{"compound": "ZrSSe", "space_group": "C2/m", "method": "optB88-vdW", "lowest zone-centre optic mode frequency (negative when imaginary) [cm-1]": 59.72}
{"compound": "WSSe", "space_group": "P-6m2", "system": "biaxially strained by -1.6% in the (0001) plane", "method": "PBE+D3(BJ)", "lowest zone-centre optic mode frequency (negative when imaginary) [cm-1]": 20.25}
{"compound": "K4PbP2", "space_group": "R-3m", "method": "DFT-PBEsol", "lowest zone-centre optic mode frequency (negative when imaginary) [cm-1]": -120.1}
{"compound": "hexagonal CdTe", "space_group": "P63mc", "method": "DFT (r2SCAN)", "lowest zone-centre optic mode frequency (negative when imaginary) [cm-1]": 28.47}
{"compound": "W2Al", "space_group": "P42/mnm", "method": "DFT-PBE", "lowest zone-centre optic mode frequency (negative when imaginary) [cm-1]": 50.43}
{"compound": "Be3MnCoZn3", "space_group": "P-4m2", "method": "MACE-MPA-0 (machine-learned potential)", "lowest zone-centre optic mode frequency (negative when imaginary) [cm-1]": 119.1}
{"compound": "Cu4SnN4", "space_group": "P-43m", "method": "PET-OMat-S (machine-learned potential)", "lowest zone-centre optic mode frequency (negative when imaginary) [cm-1]": 72.64}
{"compound": "ordered In0.5Al0.5N", "space_group": "C2/m", "method": "DFT-PBEsol", "lowest zone-centre optic mode frequency (negative when imaginary) [cm-1]": -143.3, "ε_∞ (isotropic average)": 7.429, "static refractive index n(0) averaged over directions": 2.726}